We ran r2SCAN on a neutral P vacancy (site 3 of 3) in La6P5S (space group C2/m) (36-atom cell) and found that its mean radial shift ⟨Δr⟩ of the defect's first neighbours (negative if inward) is 0.076 angstrom and its displacement d_max of the most displaced host atom is 0.083 angstrom.
When a neutral Fe antisite on the Cu site in FePtCu (space group #44) (27 atoms per supercell) is calculated with r2SCAN, the mean radial shift ⟨Δr⟩ of the defect's first neighbours (negative if inward) is -0.006 angstrom and the displacement d_max of the most displaced host atom is 0.055 angstrom.
When a neutral Mg-site vacancy (next to 4 Al and 8 Mg) in ordered Mg₃In₀.₅Al₀.₅ (space group #123) (32 atoms per supercell) is calculated with r2SCAN, the mean radial shift ⟨Δr⟩ of the defect's first neighbours (negative if inward) is -0.043 angstrom and the displacement d_max of the most displaced host atom is 0.119 angstrom.
When a neutral Co-site vacancy in Ti₄CoZn₃ (space group #123) (32 atoms per supercell) is calculated with r2SCAN, the mean radial shift ⟨Δr⟩ of the defect's first neighbours (negative if inward) is -0.049 angstrom and the displacement d_max of the most displaced host atom is 0.051 angstrom.
We ran r2SCAN on a neutral Zr vacancy (site 2 of 2) in Zr2Ti3NbN6 (space group Pm) (24-atom cell) and found that its mean radial shift ⟨Δr⟩ of the defect's first neighbours (negative if inward) is 0.068 angstrom and its displacement d_max of the most displaced host atom is 0.153 angstrom.
We ran r2SCAN on a neutral Al-site vacancy (13-fold site) in Rh₃Al₄ (space group #166) (28 atoms per supercell) and found that its mean radial shift ⟨Δr⟩ of the defect's first neighbours (negative if inward) is -0.019 angstrom and its displacement d_max of the most displaced host atom is 0.033 angstrom.
When a neutral Te-site vacancy (next to 3 Mg and 1 Zn) in MgCdZn₂Te₄ (space group #160) (32 atoms per supercell) is calculated with r2SCAN, the mean radial shift ⟨Δr⟩ of the defect's first neighbours (negative if inward) is -0.350 angstrom and the displacement d_max of the most displaced host atom is 0.888 angstrom.
We ran r2SCAN on a neutral Pd-site vacancy in Sc₃PdAg₂ (space group #123) (24 atoms per supercell) and found that its mean radial shift ⟨Δr⟩ of the defect's first neighbours (negative if inward) is -0.025 angstrom and its displacement d_max of the most displaced host atom is 0.026 angstrom.
We ran r2SCAN+rVV10 on a neutral Pd antisite on the Te site (next to 3 Pd) in ZrPdTe₄ (space group #164) (24 atoms per supercell) and found that its mean radial shift ⟨Δr⟩ of the defect's first neighbours (negative if inward) is -0.015 angstrom and its displacement d_max of the most displaced host atom is 0.102 angstrom.
We ran HSE06 on a neutral Br vacancy (next to 1 In and 5 K) in K3InBr4 (space group I4/mmm) (32-atom cell) and found that its mean radial shift ⟨Δr⟩ of the defect's first neighbours (negative if inward) is -0.044 angstrom and its displacement d_max of the most displaced host atom is 0.548 angstrom.
We ran r2SCAN on a neutral Si vacancy in Ge5Si2 (space group Imma) (28-atom cell) (remark: doubtful: a label or description may not fit the structure that was computed) and found that its mean radial shift ⟨Δr⟩ of the defect's first neighbours (negative if inward) is -0.543 angstrom and its displacement d_max of the most displaced host atom is 2.088 angstrom.
When a neutral Mo vacancy in W2Mo2GeSi7 (space group Cm) (36-atom cell) is calculated with r2SCAN, the mean radial shift ⟨Δr⟩ of the defect's first neighbours (negative if inward) is -0.044 angstrom and the displacement d_max of the most displaced host atom is 0.139 angstrom.
When a neutral O-site vacancy (site 2 of 6) in ZrTiGe₄O₁₂ (space group #5) (36 atoms per supercell) is calculated with HSE06, the mean radial shift ⟨Δr⟩ of the defect's first neighbours (negative if inward) is -0.054 angstrom and the displacement d_max of the most displaced host atom is 0.357 angstrom.
When a neutral Mg antisite on the Zn site in ordered CaMg₁.₅Zn₀.₅ (space group #194) (36 atoms per supercell) is calculated with r2SCAN, the mean radial shift ⟨Δr⟩ of the defect's first neighbours (negative if inward) is 0.094 angstrom and the displacement d_max of the most displaced host atom is 0.098 angstrom.
When a neutral Ti antisite on the Al site in Ti₂PtAl₃ (space group #194) (36 atoms per supercell) is calculated with PBEsol, the mean radial shift ⟨Δr⟩ of the defect's first neighbours (negative if inward) is -0.007 angstrom and the displacement d_max of the most displaced host atom is 0.063 angstrom.
When a neutral S antisite on the Hg site in MgCd₂HgS₄ (space group #156) (32 atoms per supercell) is calculated with r2SCAN, the mean radial shift ⟨Δr⟩ of the defect's first neighbours (negative if inward) is 0.141 angstrom and the displacement d_max of the most displaced host atom is 1.673 angstrom.